Gd2GeO5 in P21/c, monoclinic / r²SCAN (remark: the magnetic order is undecided) / max. atomic moment 6.86 μB / saturation magnetisation μ_0M_s 0.00 T / energy of the lowest non-ferromagnetic order relative to the ferromagnetic state -2 meV per magnetic atom
(110)-oriented low-temperature clinopyroxene LiVSi2O6 surface, on: cation / r2SCAN+U / O adsorption energy at a metal or metalloid cation site 0.57 eV
Y3SnSe2 in C2/c, monoclinic / HSE06 with spin-orbit coupling / Eg(HSE06) − Eg(HSE06+SOC) 0.00 eV
ordered Ta2.5Nb0.5C2 in C2/m, monoclinic, dilute limit of Zr doping / r²SCAN / solution energy of Zr relative to its pure element -0.96 eV / solution energy of Zr referenced to its chemical potential at saturation 0.36 eV / Zr impurity relaxation volume Ω_rel 3.4 Å3
(20-1)-oriented Ba2PtSb2 surface in C2/m, monoclinic / r2SCAN+rVV10 / E_vac − EF 3.20 eV
Pb27PdTi2O33 in P1, triclinic / r2SCAN+rVV10 / heat of formation -1.40 eV/atom
Hf3Rh4Si4 in Immm, orthorhombic / r²SCAN / heat of formation -1.05 eV/atom
Rb2MoO4 in Pnma, orthorhombic / r²SCAN / self-trapped electron level depth 2.36 eV / electron self-trapping energy 1.07 eV / depth of the self-trapped electron level on Mo 2.36 eV
TiPtSi in Pnma, interstitial Se / r²SCAN / volume occupied by a single inserted Se atom 28.4 Å3 / change in total cell magnetisation on addition of one selenium atom 0.00 μB
Zn2Sn2As3P in C2, monoclinic / an optimally tuned hybrid with spin-orbit coupling / calculated band gap 0.86 eV
CsRu2S2 in I4/mmm, tetragonal / r²SCAN / magnetization M 0.00 μB/atom
Ca2Zn6Si3 in P-62m, hexagonal / r²SCAN / incompressibility 73 GPa
KBaPS4 in Pnma / DD-r2SCANH with spin-orbit coupling / calculated band gap 4.31 eV
Rb2V3O8 in P4bm, tetragonal / r²SCAN / ρ 3.39 g/cm³ / energy above the convex hull of competing phases -21 meV per atom / E_coh 5.53 eV/atom
ScGa in Pm-3m / r²SCAN / G-modulus 36 GPa / elastic modulus (E) 94 GPa
HfRe2 in P63/mmc, (11-22) surface / r²SCAN / γ_surf 3.18 J m⁻²